## CH3O adsorbed on Ir(111) precovered with 1.9 hfac per nm², 1.61 nm² cell, hfac: hexafluoroacetylacetonate
rev-vdW-DF2 results
nearest-neighbour O_ads–Ir_surf distance: 2.19 Å
C–H bond length in the adsorbate: 1.10 Å
C–O bond length in the adsorbate: 1.45 Å